Simulation summary

As2TeSeCl2 (P-1) | rVV10 | crystal density 4.393 g/cm^3 | average nearest-neighbor distance 2.701 Å | lattice parameter a 6.708 Å | b-axis length 7.712 Å | cell length c 7.720 Å | mean Se–neighbor distance (3 nearest neighbors) 2.612 Å
Cs2AuF (R-3m) | r2SCAN | crystal density 5.623 g/cm^3 | average nearest-neighbor distance 3.188 Å | lattice parameter a 4.532 Å | cell length c 24.00 Å | mean distance between the cesium site and the 3 closest atoms 3.068 Å
CuAlSSe (Cc) | r2SCAN | crystal density 4.203 g/cm^3 | average nearest-neighbor distance 2.306 Å | lattice parameter a 7.697 Å | b-axis length 7.699 Å | cell length c 6.584 Å | conventional unit cell angle β 125.3 °
ZrSn3Te5Se3 (P1) | rVV10 | crystal density 5.827 g/cm^3 | average nearest-neighbor distance 2.831 Å | lattice parameter a 5.937 Å | b-axis length 7.315 Å | cell length c 8.722 Å | mean Se–neighbor distance (3 nearest neighbors) 2.832 Å
HfSnO4 (P2/c) | r2SCAN | crystal density 7.218 g/cm^3 | average nearest-neighbor distance 2.049 Å | lattice parameter a 5.638 Å | b-axis length 5.637 Å | cell length c 5.962 Å | conventional unit cell angle β 118.7 °
V2WC2 (R3m) | r2SCAN | crystal density 9.763 g/cm^3 | average nearest-neighbor distance 2.059 Å | lattice parameter a 2.946 Å | cell length c 21.03 Å | average distance from the V site to the atoms in its nearest-neighbour shell 2.066 Å
CuInSnSe4 (I-4) | r2SCAN | crystal density 5.372 g/cm^3 | average nearest-neighbor distance 2.471 Å | lattice parameter a 5.778 Å | cell length c 11.35 Å | mean distance between the indium site and the 4 closest atoms 2.615 Å [lab value: CuInSnSe4 (tetragonal): density = 5.58 g/cm³ (calculated from X-ray cell)]
Pb3HgSn2S6 (C2/m) | PBEsol | crystal density 7.043 g/cm^3 | average nearest-neighbor distance 2.691 Å | lattice parameter a 17.77 Å | b-axis length 4.160 Å | cell length c 8.301 Å | conventional unit cell angle β 105.9 °